defect chalcopyrite MnGa₂Se₄ | r2SCAN+rVV10 | maximum eigenvalue of the hole effective-mass tensor 1.85 mₑ | separation ΔE between the top valence band and the next lower band at the hole band edge 0.26 eV | smallest splitting between the lowest and next conduction bands near the conduction band minimum 0.06 eV | smallest separation ΔE_min to the next band for near-edge hole states 0.04 eV
Cd₂AuAlTe₄ (space group I-42m) | r2SCAN+rVV10 | maximum eigenvalue of the hole effective-mass tensor 0.71 mₑ | separation ΔE between the top valence band and the next lower band at the hole band edge 0.13 eV | smallest splitting between the lowest and next conduction bands near the conduction band minimum 1.33 eV | smallest separation ΔE_min to the next band for near-edge hole states 0.06 eV | energy separation between the CBM and the opposite-spin conduction band edge 0.00 eV | magnitude of the exchange splitting of the valence band edge 0.00 eV
K2Cu2SnTe4 (space group Fmm2) | r2SCAN+rVV10 | maximum eigenvalue of the hole effective-mass tensor 1.97 mₑ | separation ΔE between the top valence band and the next lower band at the hole band edge 0.57 eV | smallest splitting between the lowest and next conduction bands near the conduction band minimum 2.01 eV | smallest separation ΔE_min to the next band for near-edge hole states 0.10 eV | complexity factor Nv*K* for electrons 0.9
Sn3Se2S (space group P21/m) | r²SCAN | maximum eigenvalue of the hole effective-mass tensor 1.73 mₑ | separation ΔE between the top valence band and the next lower band at the hole band edge 0.74 eV | smallest splitting between the lowest and next conduction bands near the conduction band minimum 0.21 eV | smallest separation ΔE_min to the next band for near-edge hole states 0.51 eV | mh* (lightest in-plane direction, r2SCAN) 0.08 mₑ | r²SCAN valence-band effective mass ratio in the layer plane (heaviest to lightest direction) 17.2
ordoñezite (ZnSb₂O₆) | r²SCAN | maximum eigenvalue of the hole effective-mass tensor 10.58 mₑ | separation ΔE between the top valence band and the next lower band at the hole band edge 0.12 eV | smallest splitting between the lowest and next conduction bands near the conduction band minimum 2.35 eV | smallest separation ΔE_min to the next band for near-edge hole states 0.00 eV | energy separation between the CBM and the opposite-spin conduction band edge 0.00 eV | magnitude of the exchange splitting of the valence band edge 0.00 eV
Mg₂Sn(CN₂)N₂ (space group P-3m1) | r²SCAN | maximum eigenvalue of the hole effective-mass tensor 3.80 mₑ | separation ΔE between the top valence band and the next lower band at the hole band edge 0.39 eV | smallest direct gap between the first and second conduction bands near the band edge 1.41 eV | smallest separation ΔE_min to the next band for near-edge hole states 0.00 eV
MgZrN₂ (space group P-6m2) | r2SCAN+rVV10 | maximum eigenvalue of the hole effective-mass tensor 1.44 mₑ | separation ΔE between the top valence band and the next lower band at the hole band edge 1.15 eV | smallest splitting between the lowest and next conduction bands near the conduction band minimum 0.43 eV | smallest separation ΔE_min to the next band for near-edge hole states 1.08 eV | limited density-of-states mass mde for electrons 1.69 mₑ
NaCaI3 (space group Pnma) | r2SCAN+rVV10 | maximum eigenvalue of the hole effective-mass tensor 4.81 mₑ | separation ΔE between the top valence band and the next lower band at the hole band edge 0.15 eV | smallest splitting between the lowest and next conduction bands near the conduction band minimum 0.00 eV | smallest separation ΔE_min to the next band for near-edge hole states 0.06 eV | energy separation between the CBM and the opposite-spin conduction band edge 0.00 eV | magnitude of the exchange splitting of the valence band edge 0.00 eV
Tl₂PtAs₂S₆ (space group P-3) | r²SCAN | maximum eigenvalue of the hole effective-mass tensor 1.94 mₑ | separation ΔE between the top valence band and the next lower band at the hole band edge 0.43 eV | smallest splitting between the lowest and next conduction bands near the conduction band minimum 0.55 eV | smallest separation ΔE_min to the next band for near-edge hole states 0.39 eV | average intralayer effective mass of electrons at the r²SCAN level 0.66 mₑ
AlSbO4 (space group I41md) | r²SCAN | maximum eigenvalue of the hole effective-mass tensor 1.92 mₑ | separation ΔE between the top valence band and the next lower band at the hole band edge 0.69 eV | smallest splitting between the lowest and next conduction bands near the conduction band minimum 2.35 eV | smallest separation ΔE_min to the next band for near-edge hole states 0.61 eV
In₆Te₂Se₇ (space group Cm) | r2SCAN+rVV10 | maximum eigenvalue of the hole effective-mass tensor 2.126 mₑ | separation ΔE between the top valence band and the next lower band at the hole band edge 0.16 eV | hole effective mass averaged in the layer plane 1.81 mₑ
Po₂TeO₆ (space group P-3m1) | r²SCAN | maximum eigenvalue of the hole effective-mass tensor 1.71 mₑ | minimum vertical separation between the two highest valence bands near the VBM 1.25 eV | smallest splitting between the lowest and next conduction bands near the conduction band minimum 1.47 eV
Tl₂Ba₂Si₂O₇ (space group R-3m) | r²SCAN | maximum eigenvalue of the hole effective-mass tensor 1.82 mₑ | separation ΔE between the top valence band and the next lower band at the hole band edge 0.70 eV | smallest splitting between the lowest and next conduction bands near the conduction band minimum 1.45 eV | smallest separation ΔE_min to the next band for near-edge hole states 0.48 eV
La₂ZnSnO₆ (space group R-3) | r²SCAN | maximum eigenvalue of the hole effective-mass tensor 1.46 mₑ | separation ΔE between the top valence band and the next lower band at the hole band edge 0.00 eV | smallest splitting between the lowest and next conduction bands near the conduction band minimum 0.67 eV | smallest separation ΔE_min to the next band for near-edge hole states 0.00 eV | energy separation between the CBM and the opposite-spin conduction band edge 0.00 eV | magnitude of the exchange splitting of the valence band edge 0.00 eV
CaIn₂Te₄ (space group R-3m) | r2SCAN+rVV10 (remark: or more) | maximum eigenvalue of the hole effective-mass tensor 50 mₑ
Pb₂ZrTiO₆ (space group P4mm) | a calculation of effective masses (r2SCAN on HSE06's structure, without spin-orbit coupling) | maximum eigenvalue of the hole effective-mass tensor 1.20 mₑ | separation ΔE between the top valence band and the next lower band at the hole band edge 0.00 eV | smallest splitting between the lowest and next conduction bands near the conduction band minimum 0.09 eV | smallest separation ΔE_min to the next band for near-edge hole states 0.00 eV
TlInS2-III (space group P63/mmc) | r2SCAN+rVV10 | maximum eigenvalue of the hole effective-mass tensor 2.22 mₑ | separation ΔE between the top valence band and the next lower band at the hole band edge 1.05 eV | smallest splitting between the lowest and next conduction bands near the conduction band minimum 1.06 eV | smallest separation ΔE_min to the next band for near-edge hole states 0.81 eV | limited density-of-states mass mde for electrons 0.49 mₑ
Ba2TeO4 (space group Fmm2) | r²SCAN | maximum eigenvalue of the hole effective-mass tensor 8.24 mₑ | hole DOS mass 5.14 mₑ | separation ΔE between the top valence band and the next lower band at the hole band edge 1.24 eV | smallest separation ΔE_min to the next band for near-edge hole states 1.17 eV
CdMnSe₂ (space group P-4m2) | r2SCAN+rVV10 | maximum eigenvalue of the hole effective-mass tensor 3.24 mₑ | separation ΔE between the top valence band and the next lower band at the hole band edge 0.11 eV | smallest splitting between the lowest and next conduction bands near the conduction band minimum 0.96 eV | smallest separation ΔE_min to the next band for near-edge hole states 0.05 eV
BaSn₃S₄ (space group R3m) | r2SCAN+rVV10 | maximum eigenvalue of the hole effective-mass tensor 0.62 mₑ | separation ΔE between the top valence band and the next lower band at the hole band edge 0.00 eV | smallest splitting between the lowest and next conduction bands near the conduction band minimum 0.74 eV | smallest separation ΔE_min to the next band for near-edge hole states 0.00 eV | energy separation between the CBM and the opposite-spin conduction band edge 0.00 eV | magnitude of the exchange splitting of the valence band edge 0.00 eV
RbHgBr₃ (space group Pnma) | r2SCAN+rVV10 | maximum eigenvalue of the hole effective-mass tensor 3.04 mₑ | separation ΔE between the top valence band and the next lower band at the hole band edge 0.01 eV | smallest splitting between the lowest and next conduction bands near the conduction band minimum 0.97 eV | smallest separation ΔE_min to the next band for near-edge hole states 0.00 eV | energy separation between the CBM and the opposite-spin conduction band edge 0.00 eV | magnitude of the exchange splitting of the valence band edge 0.00 eV
Li₂PbO₂ (space group Fdd2) | r²SCAN | maximum eigenvalue of the hole effective-mass tensor 8.381 mₑ | separation ΔE between the top valence band and the next lower band at the hole band edge 0.74 eV
LiPbSeBr (space group P4/nmm) | r²SCAN | maximum eigenvalue of the hole effective-mass tensor 13.06 mₑ | separation ΔE between the top valence band and the next lower band at the hole band edge 0.51 eV | smallest splitting between the lowest and next conduction bands near the conduction band minimum 0.00 eV | smallest separation ΔE_min to the next band for near-edge hole states 0.11 eV | larger of the average electron and hole effective masses in r2SCAN 0.25 mₑ
Sr₃PbSe₂S₂ (space group I4/mmm) | a calculation of effective masses (r2SCAN on HSE06's structure, without spin-orbit coupling) (remark: or more) | maximum eigenvalue of the hole effective-mass tensor 50 mₑ